SrZnSi (P-6m2) | revTPSS | magnetic moment: 0.00 μB per atom